First-principles data

monoclinic LiBO₂, (001) biaxial strain, ε = -1.5% | GLLB-SC | hole mass (harmonic mean over directions): 2.008 m_e
ZrAl₂CaO₆ (R32, no. 155) | GLLB-SC | hole mass (harmonic mean over directions): 1.226 m_e
ordered Ga₀.₅In₁.₅O₃ (Cm, no. 8), (001) biaxial strain, ε = +1.6% | PBE (remark: doubtful) | hole mass (harmonic mean over directions): 1.596 m_e
LaCN2Cl (P21/m), +3% biaxial strain in the (001) plane | optB88-vdW | hole mass (harmonic mean over directions): 3.040 m_e
TaPbAsO₆ (P312, no. 149) | LDA | hole mass (harmonic mean over directions): 0.596 m_e
Ga₂HgSr₂O₆ (R3̄m, no. 166), constrained to the Ba₂HgGa₂O₆ lattice | PBEsol (remark: doubtful) | hole mass (harmonic mean over directions): 1.290 m_e
PbSnO₃ (Amm2, no. 38), (001) biaxial strain, ε = -2.4% | PBEsol | hole mass (harmonic mean over directions): 0.783 m_e | energy relative to the unstrained cell: 14.97 meV/atom | mean in-plane stress, positive in tension: -7.225 GPa
SnSi₆C₇ (R3m, no. 160) | r2SCAN | hole mass (harmonic mean over directions): 0.603 m_e
HfSrO₃ (R3m, no. 160), constrained to the SrTiO₃ lattice | WC (remark: doubtful) | hole mass (harmonic mean over directions): 0.558 m_e
ordered Ga₀.₅Al₀.₅Sb (P3m1, no. 156) | GLLB-SC | hole mass (harmonic mean over directions): 0.119 m_e
ordered ZrSnS₃.₅Se₀.₅ (P3m1, no. 156) | PBE | hole mass (harmonic mean over directions): 0.276 m_e
YbMg₂SbBi (P3m1, no. 156), under uniaxial strain of -0.75% in the [0001] direction | SCAN (remark: 4f levels left out) | hole mass (harmonic mean over directions): 0.193 m_e | energy relative to the unstrained cell: 0.271 meV/atom | uniaxial stress, positive in tension: -0.475 GPa